PBEsol gives wurtzite Al0.75Sc0.25N with Hf on 12.5% of the cation sites and compensating vacancies on 4.17% of the cation sites (stress-free, one quasi-random Al28Sc12Hf6N48 cell, uniform polarization reversal through the layered hexagonal structure) (remark: not checked against measurements) a switching barrier of 45.6 meV per formula unit, an energy of the reversed state relative to the start, with the dopants left in place of 27.4 meV per formula unit and a spontaneous polarization (half the charge switched along c) of 85.1 μC/cm².
r2SCAN+rVV10 on r2SCAN geometries predicts that Mo_i in amorphous AlN (charge +3, Fermi level at the gap centre, ⟨lowest-energy site⟩ averaged over the simulation cells) (remark: not checked against measurements; a learned potential made the glass) has a solution energy (against bulk Mo) of 4.29 eV and a solution energy (against a free Mo atom) of -1.69 eV.
rev-vdW-DF2 predicts that an ordered monolayer of the silanetriol C11H26O3Si (O-H* + R-Si(OH)3 → O-Si(OH)2R* + H2O, R = undecyl) on α-cristobalite SiO2(101) with 4.9 single silanols per nm² (2.45 molecules per nm², 1 per cell) (remark: this kind of calculation missed its lab check; such tilts were far too large; the silanes aren't cross-linked) has a tilt of the tails from the surface normal of 62 degrees.
HSE06 on r2SCAN geometries gives an In atom (bonded to 6 O at 2.05 to 2.47 Å) in amorphous oxide with a metal composition of In:Ga:Zn = 1:2:1 (sample 4, generated by quenching, no defect introduced) (remark: such values missed their lab check, which had only other elements; a learned potential made the glass; the sign means little, as η is near 1) a quadrupole coupling C_Q of ¹¹⁵In of -172 MHz.
r2SCAN+rVV10 gives C$_{2}$H$_{2}$ on an otherwise clean Rh(111) surface (molecularly adsorbed at 1.01 per nm²) (remark: some Bader basins are ill defined) a net Bader charge on the adsorbate of -0.32 e.
PBEsol ΔSCF on r2SCAN+rVV10 geometries gives a C atom (bonded to 3 H and C; C-C 1.50 Å; one of 3 alike) of intact adsorbed Si(OEt)4 on pristine ruthenium (0001) substrate (0.99 nm⁻² coverage) (remark: not checked against measurements; the hole is probably overscreened in this small cell) a core-level C 1s binding-energy shift (relative to C bonded to 3 H and C in gaseous Si(OEt)4, after adding the adsorbate-free surface's work function) of -0.10 eV.
RPBE on rescaled r2SCAN geometries predicts that an added chlorine atom in amorphous Ru$_{50}$Ta$_{50}$ (in one cell, at the highest saddle of the easiest endless path, with nearby atoms Ru 2.32, Ta 2.39, Ru 2.49, Ru 2.50, Ta 2.60, Ta 2.61 Å away, without zero-point energy) (remark: not checked against measurements; for H in metallic glasses such barriers are mostly above the measured ones; a learned potential made the glass) has an activation energy of permeation (per atom, from Cl2 gas) of 3.22 eV and an activation energy of diffusion of 2.04 eV.
binary-encounter-Bethe (BEB) theory on Hartree-Fock orbitals with an ωB97M-V threshold predicts that gaseous TaF2Cl3 (name: trichlorodifluorotantalum) (remark: not checked against measurements; Hartree-Fock's electronic state may differ from DFT's) has a total electron-impact ionization cross section at 200 eV of 11.0 Å², a total electron-impact ionization cross section at 500 eV of 6.69 Å² and a total electron-impact ionization cross section at 1000 eV of 4.13 Å².
HSE06 on r2SCAN geometries gives an In atom (neighbours O at 2.05, 2.08, 2.10 and 2.24 Å; nearest metal Ga at 2.94 Å; 2.4 Å from the defect) at an O vacancy (charge +1; the missing O was bonded to 2 In and 1 Ga; nearest metals In at 1.1 Å, In at 2.4 Å, Ga at 2.9 Å, Ga at 3.3 Å and Zn at 3.7 Å) in a-InGaZnO$_{4}$ model prepared by cooling at 270 K/ps (remark: a learned potential made the glass; the structure isn't a minimum in HSE06; this form is never the stable one in HSE06) a net s spin on the atom (in its PAW sphere) of 0.043 electrons, a net p spin on the atom (in its PAW sphere) of 0.042 electrons and a net d spin on the atom (in its PAW sphere) of 0.011 electrons.
r2SCAN+rVV10 gives the reaction N-H* + Hf(NEtMe)4 → N-Hf(NEtMe)3* + HNEtMe (Hf(NEtMe)4 = tetrakis(ethylmethylamido)hafnium) on amorphous Si2N2O with 1.7 NH2, 3.4 OH and 3.4 NH per nm² (1.18 nm² cell) (remark: its edge-sharing tetrahedra may be unusually reactive; one patch of a glass that a learned potential made; the slab has a lower form) a length of the new Hf-N bond in the product of 2.23 Å.
r2SCAN predicts that an O atom (bonded to 1 In, 1 Ga and 2 Zn; 2.99 Å from the defect) at an O vacancy holding two H (charge 0; as two H on metals; the missing O was bonded to 3 In; nearest metals In at 2.0 Å, In at 2.2 Å, In at 2.5 Å, Zn at 2.6 Å and In at 3.6 Å) in amorphous oxide with a metal composition of In:Ga:Zn = 3:1:1 (remark: not checked against measurements; a learned potential made the glass; with the core hole its sign may differ) has an initial-state O 1s binding-energy shift (relative to its element's mean in the defect-free film) of -0.20 eV and an initial-state O 1s binding-energy shift (relative to the same atom without the defect) of 0.02 eV.
DD-PBE0 on HSE06 geometries gives a $\mathrm{Fe_{Zr}}$ center in baddeleyite (ZrO$_{2}$) (charge +1, spin 5/2, about C1 symmetry, nucleus: Zr with 7 O at 2.04 to 2.29 Å, 3.15 Å from the atom with the most spin) (remark: hardly checked against measurements for such a metal; the isotropic part is numerically unsure by about 3 MHz; the isotropic part lacks core polarization) an isotropic ⁹¹Zr hyperfine coupling a of -2.73 MHz.
transition-state theory on r2SCAN+rVV10 gives bis(tert-butylimido)bis(dimethylamido)molybdenum adsorbed on a full inhibitor layer of ethanol (bound by EtOH + OH* → C2H5O* + H2O; 5.4 per nm²), less one molecule per cell, on amorphous Al$_{2}$O$_{3}$ with 7.2 OH/nm² (1.11 nm² supercell, gas pressure 10 Pa) (remark: not checked against measurements; crowded by its periodic images; one patch of a glass that a learned potential made; the slab has a lower form; with estimated vibrations) a log10 of the equilibrium fractional coverage by the intact molecule, ignoring reactions (250 °C) of -7.0.
r2SCAN+rVV10 predicts that a shorted capacitor of polar (Pca21) Hf0.5Zr0.5O2 (001) between NiO2-ended LaNiO3(001) electrodes (8 cation planes thick, ordered alloy, cubic perovskite LaNiO3 strained to fit the film, abrupt single-domain model, polarization counted from cubic fluorite) (remark: not checked against measurements; the electrode is strained by up to 6.2%; an electrode reconstructed) has an out-of-plane strain in the film's middle (relative to the bulk at the same in-plane lattice) of 0.0 %.
r2SCAN+rVV10 on rescaled rev-vdW-DF2 geometries gives one C atom filling a single Ir vacancy 0.6 Å beneath the Si-terminated (011) facet of IrSi (indexed with b < a < c, C off-site after relaxation) (remark: the same calculation in rev-vdW-DF2 missed its lab check on pure metals; reference state: a whole plane shifted sideways, so it may depend on the slab's size) a segregation energy (from the like site 3.5 Å deep, negative if this site is favored) of -0.21 eV.
r2SCAN+rVV10 gives the reaction H* + H* → H2(g) (recombinative desorption) at neighbouring atoms of two dimers in one row (Si-H and Si-H) on otherwise adsorbate-free Si(001)-(2×1) (2.36 nm² supercell) (remark: not checked against measurements; a bare dimer is flat rather than buckled in some state; the reference surface relaxed to a lower form) a reaction energy (to the separated products) of 1.97 eV and a reaction energy (to the adsorbed products, before desorption) of 2.13 eV.
r2SCAN ΔSCF on r2SCAN+rVV10 geometries gives an O atom (bonded to 2 O) of intact adsorbed O3 on Si$_{3}$N$_{4}$ (amorphous, 4.3 NH$_{2}$ + 4.3 NH per nm²) (0.86 nm⁻² coverage) (remark: not checked against measurements; one small patch, and a learned potential made the glass; the surface is metastable, as it has a lower form; at best metastable, as a reacted form is lower; less sure, as electrons probably drifted into a level that the hole pulls down) a core-level O 1s binding-energy shift (relative to O bonded to 2 O in gaseous O3) of -9.38 eV and a final-state (screening) part of the O 1s shift (relative to O bonded to 2 O in gaseous O3) of -3.34 eV.
transition-state theory on rev-vdW-DF2//r2SCAN+rVV10 gives the reaction O-[C5H13O2Si]* + MoO2Cl2 → O-MoO2Cl* + [C5H13O2Si]Cl at a full inhibitor layer of trimethoxy(propyl)silane (bound by Si(nPr)(OMe)3 + H* → SiC5H13O2* + CH4O; 1.6 per nm²), less one molecule per cell, on amorphous Ta$_{2}$O$_{5}$ with 4.7 OH/nm² (1.27 nm² supercell, gas pressure 10 Pa) (remark: not checked against measurements; an unconfirmed saddle; one patch of a glass that a learned potential made; the separated products may be too high; the slab has a lower form; with estimated vibrations) a log10 of the net rate per site in s⁻¹, ignoring competing reactions (250 °C) of -10.6, a log10 of the net rate per site in s⁻¹, ignoring competing reactions (400 °C) of -8.4 and a log10 of the net rate per site in s⁻¹, ignoring competing reactions (550 °C) of -7.0.
scalar-relativistic r2SCAN predicts that an isolated pair of neutral Na and Rb atoms (lowest electronic state found) has an energy of the next electron configuration found above the lowest (3 Å apart) of 0.83 eV.
HSE06 gives a regular Si-Si bond with added NH near the interface of Si4O5N2 on Si(001) (depth in Si = 1.0 Å, relative to interface 1) (remark: one site in one model) a net spin moment (charge state 0) of 0.00 μB.
B3LYP-D4/C-PCM with 12 explicit outer waters gives aqueous [SnCl(OH)5]²⁻ (octahedral, singlet) a mean bond length from Sn to Cl of 2.587 Å, a mean bond length from Sn to hydroxide of 2.077 Å, a number of hydrogen bonds donated to the outer waters of 4 and a number of hydrogen bonds accepted from the outer waters of 9.
RPBE on rescaled rev-vdW-DF2 geometries predicts that B in place of one Co atom 0.9 Å below the Co/Si-terminated CoSi(100) surface (B relaxes off the site) (remark: the same calculation in rev-vdW-DF2 missed its lab check on pure metals) has a segregation energy (from the like site 4.3 Å deep, negative if this site is favored) of -0.91 eV.
optB88-vdW//rev-vdW-DF2 gives the elementary step *Al(N(CH$_{3}$)$_{2}$)(Me-amd) → *Al(N(CH$_{3}$)$_{2}$) + *Me-amd on the Al/Ni termination of NiAl(110) (Me-amd: N,N'-dimethylacetamidinate) (remark: this method puts whole depositions too far uphill) a reaction energy (each species adsorbed separately) of 0.98 eV.
RPBE//rev-vdW-DF2 predicts that the reaction MoBr2* + H* → MoBr* + HBr* on Mo(111) (remark: probably too high; no saddle, and the path may rise further) has an energy of the proposed path's top above the separately adsorbed reactants of 2.47 eV.
r2SCAN+rVV10 gives an O-vacancy defect near the HfO$_{2}$(100) (orthorhombic)/SiO$_{2}$ (amorphous) interface (0.7 Å into the orthorhombic HfO2 from interface 1, total charge 0, reaction: among the atoms of the O vacancy + H2, a step that breaks O-Si and forms Hf-O and Hf-H) (remark: one path at one site in one model; not checked against measurements) an energy of the final state relative to the neutral site alone and H2 in the gas of -1.54 eV.
r2SCAN+rVV10 predicts that wurtzite AlN with Zn on 16.7% of the cation sites and Hf on 16.7% of the cation sites ((0001) film at +1% biaxial strain, one quasi-random Al32Zn8Hf8N48 cell) has an effective coordination number of N of 3.8 and a mean bond length of N of 1.943 Å.
r2SCAN+rVV10 gives the reaction HBr(g) → HBr(surface, split or whole) on rearranged bare monoclinic HfO$_{2}$(001) after adsorption of 11.4 HBr/nm² (1.05 nm² supercell) (remark: not checked against measurements; a rebuilt layer, which a real surface needn't reach) a mean reaction energy (from zero up to this coverage) of -1.23 eV and a mean reaction energy (from 8.5 per nm² up to this coverage) of -0.56 eV.
rev-vdW-DF2//r2SCAN+rVV10 gives the reaction H(surface) + 1/2 I2(g) → I(surface) + 1/2 H2(g) on Si$_{0.5}$Ge$_{0.5}$(100)(2×1) with one H per dimer atom, after H-to-I exchange of 0.8 H/nm² (1.23 nm² supercell) (remark: r2SCAN+rVV10 missed its lab check on metals; one random arrangement of the alloy) a mean reaction energy (from zero up to this coverage) of -1.04 eV.
ωB97M-V//ωB97X-D3(BJ) predicts that the gas-phase oxidative addition Ir(C2H4)Cp + CH3OH → IrH(C2H4)(CH3O)Cp (remark: this method missed its lab check on activation energies) has an activation enthalpy at 298 K (from separated reactants, singlet path) of -9.1 kJ/mol.
r2SCAN predicts that an O atom (bonded to 3 In and 1 Zn; 2.74 Å from the defect) at an O vacancy (charge 0; the missing O was bonded to 3 In; nearest metals In at 1.3 Å, In at 1.9 Å, In at 2.6 Å, In at 3.6 Å and Zn at 3.8 Å) in amorphous In-Ga-Zn oxide (In:Ga:Zn = 3:1:2) (remark: such values missed their lab check; a learned potential made the glass) has a quadrupole coupling C_Q of ¹⁷O of -1.31 MHz and a field-gradient asymmetry η of 0.59.
RPBE on rescaled r2SCAN geometries gives a free-standing 1.84 nm diameter [100] nanowire of RhAl (Pm-3m) (60 atoms per repeat, as Al30Rh30) a density of states at the Fermi level of 0.213 states/(eV atom).
ωB97M(2) with measured sublimation enthalpies and rev-vdW-DF2's formation energy of the solid gives the reaction 2 Ni(Me-amd)2(g) + SiH3Cl(g) → Ni2Si(s) + 3 HMe-amd(g) + CH3NCCH2(g) + HCN(g) + H2(g) + HCl(g) (HMe-amd: N,N'-dimethylacetamidine, Me-amd: N,N'-dimethylacetamidinate) (remark: the same calculation in ωB97M-V missed its lab check) a reaction enthalpy at 298 K of 1.02 eV.